Formula  Case  Functional  Remark  Log10 of the uptake rate on TiN(100) over that on HfO2 (250 °C)
bare TiN(100) versus amorphous HfO2 with 6.7 OH per nm²  initial uptake of MoO2Cl2 after the inhibitor (dimethylamino)trimethylsilane (100 Pa; a full layer wherever it stays), precursor at 10 Pa  transition-state theory on r²SCAN+rVV10 (no better than guessing on published processes)  this method missed its lab check on sticking probabilities; first steps on ideal surfaces, not a film's selectivity; one patch of a glass that a learned potential made; this approach missed its lab check on selectivity  2.0